gaseous isopropanol (iPrOH), O atom (bonded to H and C), gas phase, single molecule by HSE06 ΔSCF on r2SCAN+rVV10 geometries → O 1s core-electron binding energy (CEBE) relative to vacuum after calibration to a single measured line 538.49 eV, O 1s binding energy shift relative to O bonded to 2 H in gas-phase H2O -1.41 eV
adsorbate-free W(110), O atom (in C6H15O3Si; bonded to C and Si) of reacted Si(OEt)4 (split into C6H15O3Si (on W) and C2H5O (on W)), coverage 0.88 × 10¹⁴ cm⁻² by r2SCAN ΔSCF on r2SCAN+rVV10 geometries (remark: its lab check passed, but had no case like this; other products may be lower) → O 1s core-level binding energy relative to EF (calibrated against one experimental peak) 531.89 eV
non-crystalline Al2O3 carrying 7.2 OH per nm² of surface, surface O atom (bonded to H and 2 Al; donating an H bond to O; 2.5 Å below the adsorbate-free surface's top heavy atom) beside intact adsorbed SiF2, coverage 0.90 × 10¹⁴ cm⁻² by r2SCAN ΔSCF on r2SCAN+rVV10 geometries (remark: its lab check passed, but had no case like this; one small patch, and a learned potential made the glass; the surface is metastable, as it has a lower form; a bond of the surface opens) → O 1s XPS binding energy referred to the vacuum level of the surface before adsorption and calibrated to a single measured peak 538.08 eV, oxygen 1s core-electron binding energy shift (ΔCEBE) from the same level in the substrate 2.04 eV, O 1s initial-state shift vs. the substrate line 1.46 eV, O 1s core-level shift from the substrate line (final-state part only) 0.58 eV
hydroxylated monoclinic ZrO2 (001) facet with 7.5 μ-OH groups per nm², surface O atom (bonded to H and 2 Zr; level with the surface's top heavy atom; one of 4 alike) by r2SCAN ΔSCF on r2SCAN+rVV10 geometries (remark: its lab check passed, but had no case like this) → O 1s core-electron binding energy (CEBE) relative to vacuum after calibration to a single measured line 536.23 eV, oxygen 1s core-electron binding energy shift (ΔCEBE) from the same level in the substrate 1.21 eV, O 1s initial-state shift vs. the substrate line 0.00 eV, O 1s core-level shift from the substrate line (final-state part only) 1.21 eV
hydroxylated monoclinic HfO2(-111) surface (2.3 terminal OH/nm², 2.3 bridging OH/nm²), O atom (in C9H17HfN2O3; bonded to 2 O) of the adsorbed product of the step O-Hf(C5H5)(NMe2)2* + O3 → O-Hf(C5H5)(NMe2)(NMeCH2-OOOH)* (earlier: HfCp(NMe2)3 binds at O-H and loses NMe2 as HNMe2), coverage 0.76 × 10¹⁴ cm⁻² by HSE06 ΔSCF on r2SCAN+rVV10 geometries (remark: its lab check passed, but had no case like this; the product may have lower forms; less sure, as electrons probably drifted into a level that the hole pulls down) → O 1s XPS binding energy referred to the vacuum level of the surface before adsorption and calibrated to a single measured peak 540.19 eV, oxygen 1s core-electron binding energy shift (ΔCEBE) from the same level in the substrate 5.00 eV
amorphous SiO2 after drying, with 1.4 free OH/nm² and exposed, strained Si centers, O atom (in C4H10O3P; bonded to H and P) of reacted BuPO3H2 (split into C4H10O3P (on Si) and H (on O)), coverage 0.69 × 10¹⁴ cm⁻² by PBEsol ΔSCF on r2SCAN+rVV10 geometries (remark: its lab check passed, but had no case like this; one small patch, and a learned potential made the glass; the surface is metastable, as it has a lower form; other products may be lower) → O 1s XPS binding energy referred to the vacuum level of the surface before adsorption and calibrated to a single measured peak 539.74 eV, oxygen 1s core-electron binding energy shift (ΔCEBE) from the same level in the substrate 1.57 eV
Ti3AlC(001)/a-HfO2/Ti3AlC(001) stack, O atom (bonded to 1 Al at 1.84 Å, 1 Hf at 1.95 Å and 1 Ti at 2.07 Å; 1.3 Å outside the electrode's outer plane) in a stack by r2SCAN ΔSCF (remark: atoms' shifts narrowly missed their lab check; one small model of the interface; the stack's own moments are left out; the oxide's binding energies are probably too high) → O 1s core-level binding energy referenced to EF and calibrated against one experimental peak 530.81 eV
GeO2 on Ge(110), mean line of the regular O atoms inside the amorphous GeO2 in a stack by HSE06 ΔSCF (remark: one small model of the interface) → O 1s core-level binding energy referenced to the Ge VBM, calibrated against one measured line 531.26 eV